Computed values

r2SCAN meta-GGA gives the (0001) hexagonal intermetallic Pd$_{3}$In surface in P6$_{3}$/mmc (thickness t = 6.8 Å) a γ$_{surf}$ of 1.3 J m⁻².
N12 gives P$_{\mathrm{Se}}$ (next to 2 Cd and 2 Zn) in monoclinic Zn$_{5}$Cd$_{3}$S$_{5}$Se$_{3}$ in Cm (substituted fraction x = 1/6) (remark: doubtful: it includes the strain energy of another functional's geometry) a ΔE$_{sub}$ of 1.9 eV.
TM gives a neutral Ge vacancy (site 8 of 12) in Ge6C in R3m (42-atom cell) a DOS near E$_{F}$ (about ±0.4 eV) of 0.187 states/eV per atom.
GGA-PBEsol predicts that Va$_{\mathrm{Mo}}^{0}$ in tetragonal intermetallic Hf$_{2}$MoGa$_{5}$ in I4/mmm (supercell size: 32 atoms, reference: pure elements) has a formation enthalpy of 0.2 eV.
GGA-PBEsol predicts that the (100) tetragonal AlIn$_{4}$P$_{4}$Sb surface in I$\bar{4}$m2 (thickness t = 8.4 Å) has an electron affinity of 4.0 eV.
r2SCAN meta-GGA gives Hg$_{\mathrm{Cd}}^{0}$ in orthorhombic Hg$_{3}$CdS$_{2}$Te$_{2}$ in Amm2 (calculated in a cell of 32 atoms) a mean outward NN displacement Δr around the defect of 0.019 Å and a largest displacement of a host atom of 0.045 Å.
MS-PBEl predicts that PdCoGe in P4/nmm has a DOS near E$_{F}$ (about ±0.4 eV) of 0.522 states/eV per atom, a spin polarisation near the Fermi level of -56.81 % and a maximum site-projected spin moment of 0.956 Bohr magnetons.
r2SCAN meta-GGA predicts that Ta$_{\mathrm{Cu}}$ in orthorhombic La$_{2}$Cu$_{2}$O$_{5}$ (lanthanum copper oxide) in Pbam (substituted fraction x = 1/8) has an a of 5.531 Å, a b lattice parameter of 10.48 Å, a unit-cell edge length c of 4.018 Å, an average bond length at the dopant site (4 nearest neighbors) of 1.954 Å and a change in average atomic volume of 4.655 %.
HISS gives the (10$\bar{1}$1) alpha-titanium surface in P6$_{3}$/mmc (thickness t = 19.8 Å) a DOS near E$_{F}$ (about ±0.2 eV) of 0.555 states/eV per atom.
GGA-PBEsol gives H$_{\mathrm{O}}$ (site 1 of 3) in theta-aluminium oxide (8.33% H doping) a total magnetization of the cell of 1 Bohr magnetons and a maximum site-projected spin moment of 0.080 Bohr magnetons.
HSE12s gives hexagonal Hf$_{4}$InN$_{3}$ (hafnium indium nitride) in P6$_{3}$/mmc a DOS near E$_{F}$ (about ±0.4 eV) of 0.200 states/eV per atom.
vdW-DF2 predicts that a thin film exposing the (10$\bar{1}$0) face of MgSc$_{2}$B$_{6}$ (magnesium scandium boride) (~14 Å thick ({11-20} of the parent hexagonal lattice), outermost Sc replaced by Zr) has a work function of 4.1 eV.